DFT results

monoclinic CmBr2Cl (Pm, no. 6) / r2SCAN+rVV10 / M_tot: 0.00 μB per formula unit